Crystal  Symmetry  Case  Functional  Remark  Result  measured
orthorhombic AlB2N3  Imm2, #44  -  LAK  doubtful: it includes the strain energy of another functional's geometry  E_f -1.14 eV per atom  -
trigonal Pb4C3Ge  P3m1, #156  (11-20) face, slab thickness = 9.8 Å  PBE  -  EA 4.11 eV  -
wurtzite aluminum monophosphide  P6_3mc, #186  (11-20) face, slab thickness = 7.8 Å  LDA  doubtful: it includes the strain energy of another functional's geometry  surface energy per unit area 1.00 J/m2  -
trigonal LaYO3 (lanthanum yttriate)  P-3m1, #164  N_{O} (next to 4 Y), with 16.7% nitrogen  BLYP  -  theoretical widest DOS gap near the Fermi level EF 3.514 eV; theoretical energy gap between occupied and unoccupied states 0.082 eV  -
tetragonal LiTiO2  P4/mmm, #123  (110) face, slab thickness = 4.2 Å  PBEsol  -  surface energy per unit area 0.94 J/m2  -
TiTaW2Mo4  R-3m  Hf substituting for Ti, 1 in 4  LDA  -  a-axis length 4.435 Å; c 21.72 Å; doped-site bond distance d_avg, averaged over the 8 nearest neighbours 2.740 Å; relative change in volume per atom 0.806 %  -
NaCl-type scandium monocarbide  -  (001) face, slab thickness = 18.5 Å  WC  -  N(E) within ~0.2 eV of EF 0.763 states/eV per atom  -
fcc copper  -  neutral H_{i}, relative to the pure elements, supercell of 27 atoms  PBE  -  formation energy E_f 0.46 eV  -
Ti3HfCN3  R3m  neutral Hf vacancy, 32-atom cell  PBE  -  N(E) within ~0.4 eV of EF 0.329 states/eV per atom  -
orthorhombic platinum monosilicide  Pnma, #62  (001) face, slab thickness = 8.9 Å  PBEsol  -  E_vac − EF 4.83 eV  PtSi (Pnma): work function 5.4 eV (300 K)
tetragonal BiMoN3  P4mm, #99  nanosheet, layer number N = 1  LDA  doubtful  E_vac − EF 8.37 eV  -
rhombohedral Ba2LaTaO6  R-3, #148  neutral Va_{Ba}, relative to the pure elements, supercell of 40 atoms  WC  doubtful: it includes the strain energy of another functional's geometry  formation energy E_f 8.48 eV  -
In6N2As3Sb  P3m1  neutral As vacancy (site 3 of 3), 36-atom cell  PBE  doubtful  net spin magnetization integrated over the cell 0.123 Bohr magnetons; maximum atom-resolved spin moment 0.037 Bohr magnetons  -
AuCuHgI4  P222  -  PBEsol  doubtful: the gap is so narrow that the bands may be inverted  harmonic mean of the directional hole effective masses 0.321 m₀  -
SnSeS  P1  sheet, 2 layers  HSE06@PBE  doubtful  EA 5.12 eV  -
trigonal ordered In0.5Ga0.5N  P3m1, #156  (11-20) face, slab thickness = 5.0 Å  PBEsol  -  ionization energy 5.27 eV  -